a (201)-oriented VMg₃O₄ surface (Cmmm) (VMg3O4-terminated, with VMg3O4 beneath) was studied in r2SCAN+U, where its surface energy γ equals 1.18 J/m².
Within r2SCAN+U, the (010) surface of MnTiO4 (P21/c) (ending in 2 O over MnTi) is found to have a surface energy γ of 1.27 J/m².
a (100)-oriented LaBaSi₂ surface (Cmcm) (LaBaSi2-terminated, with LaBaSi2 beneath) was studied in DFT-r2SCAN, where its surface energy γ equals 0.99 J/m².
Within r2SCAN+U, a (001)-oriented FeCaBaF₇ surface (P2/c) (terminated by 3 F, with Ba beneath) is found to have a surface energy γ of 0.30 J/m².
a (102)-oriented InBa₂O₃F surface (P4/nmm) (O-terminated, with In (out of InO), a half-occupied layer of Ba, O, O (out of InO) and F beneath) was studied in DFT-r2SCAN, where its surface energy γ equals 0.79 J/m².
a (010)-oriented Ni₃Ca₂ surface (Cmce) (Ca-terminated, with Ni beneath) was studied in DFT-r2SCAN, where its surface energy γ equals 0.88 J/m².
Within DFT-r2SCAN, a (101)-oriented L10 PtMn surface (PtMn-terminated, with PtMn beneath) is found to have a surface energy γ of 1.76 J/m².
a (0001)-oriented Ca₈SrBa₄ surface (R-3m) (Ba-terminated, with Ca and Ca beneath) was studied in DFT-r2SCAN, where its surface energy γ equals 0.44 J/m².
a (20-1)-oriented Nb₂SrO₆ surface (C2/m) (O-terminated, with Nb beneath) was studied in DFT-r2SCAN, where its surface energy γ equals 0.94 J/m².
a (010)-oriented ordered Ga₀.₅Al₀.₅N surface (Pmc2₁) (GaN-terminated, with AlN beneath) was studied in DFT-r2SCAN, where its surface energy γ equals 1.93 J/m².
a (100)-oriented WTi surface (P2₁/m) (Ti-terminated, with W, Ti and W beneath) was studied in DFT-r2SCAN, where its surface energy γ equals 2.64 J/m².
Within DFT-r2SCAN, a (111)-oriented antifluorite Rh₂P surface (Rh-terminated, with P beneath) is found to have a surface energy γ of 1.72 J/m².